[r2SCAN+rVV10] cadmium beryllium telluride Cd4BeTe5 in No. 82: volume per atom = 31.7 A^3/atom
[r²SCAN] CaCo2Ni3 intermetallic in No. 65: modulus of rigidity = 58 GPa, Young's modulus = 152 GPa
[r²SCAN] HfCo in Pm-3m: formation energy per atom = -0.34 eV per atom
[r²SCAN] Ti4Zn3Al intermetallic in No. 47: maximum atomic magnetic moment μ_max = 0.81 μB, μ_0M_s = 0.00 T, abs(P(EF)) = 0.00 %, lowest energy among non-FM spin configurations, referenced to FM = -7 meV per magnetic atom
[G0W0@r2SCAN (with r2SCAN's spin-orbit coupling added)] Ag2BeSnS4 in I-42m: theoretical Eg,dir − Eg (G0W0+SOC) = 0.00 eV
[r²SCAN] rubidium scandium oxide RbScO2 in No. 194: total magnetic moment per atom = 0.00 μ_B/atom
[r²SCAN] calcite-type BO3Sc in No. 167: formation energy per atom = -3.27 eV per atom
[r²SCAN] calcium nickel boride CaNi4B in No. 191: modulus of rigidity = 67 GPa, Young's modulus = 174 GPa
[r²SCAN] LiPtZn3 intermetallic in No. 63, (010) surface plane: surface energy σ = 1.09 J/m2
[r²SCAN] MgPtO3 in R3c: volume per atom = 10.5 A^3/atom
[r2SCAN+U] α-MnMoO4 in No. 12: energy gain ΔE of the spin-spiral (SS) state vs. the lowest collinear state = 0.0 meV per magnetic atom, twist rate of the spin spiral = 0 ° per nm, angle away from parallel or antiparallel alignment for the spiral's nearest rotating spins = 0.00 deg
[HSE] Sc2V3O8 in C2/m: maximum atomic magnetic moment μ_max = 1.51 μB, μ_0M_s = 0.00 T, lowest energy among non-FM spin configurations, referenced to FM = -17 meV per magnetic atom
[r²SCAN] Sc2Fe in I4/mmm: formation energy per atom = 0.03 eV per atom
[r2SCAN+DMFT at 600 K with a fixed double counting] Cr3AlC2 in P63/mmc: DMFT magnetic-ion character of the band-edge states (lesser of the two edge values, 0 if there is no gap or a broad band defines it) = 0.00 %
[PBEsol against the same mixture relaxed again] PtSbS in P213, compare: mixture: formation energy with respect to competing phases (PBEsol) = 15 meV per atom
[r2SCAN+rVV10] As2S5 (011) in No. 43: surface energy σ = 0.24 J/m2
[PBE0] Li8Fe4O11 in P1: maximum atomic magnetic moment μ_max = 3.96 μB, μ_0M_s = 0.00 T, lowest energy among non-FM spin configurations, referenced to FM = -24 meV per magnetic atom
[r²SCAN] vanadium gallium carbide V4GaC3 in No. 194, (0001) surface plane: surface energy σ = 2.47 J/m2
[DFT (r2SCAN)] MgV2O5 in Cmcm, start: r²SCAN: band gap of the r2SCAN starting point for G0W0 = 1.69 eV
[r²SCAN] wurtzite MgTe: theoretical energy band gap = 3.16 eV; vs expt.: band gap 3.49 eV (β, wurtzite, direct)
[HSE] Sr2Zn3As2O2 in I4/mmm: theoretical Eg^dir = 1.55 eV
[HSE] monoclinic Ge2In2O7: formation energy per atom = -1.69 eV per atom
[r²SCAN] niobium nitride Nb5N6 in No. 193: formation energy per atom = -1.28 eV per atom
[r²SCAN] TiPt2 intermetallic in No. 71, (110) surface plane: surface energy σ = 1.74 J/m2